Simulation summary

compound, space group, system, method, a-axis lattice constant [angstrom], unit-cell edge length c [angstrom], theoretical density [g/cm³], nearest-neighbor distance averaged over all atoms [angstrom], minimum first-shell coordination distance d_min of As [angstrom], maximum first-shell bond length around arsenic [angstrom]
Al5Ga2P6As, R3m, at 4 GPa, HSE, 3.833, 65.71, 3.189, 2.340, 2.377, 2.415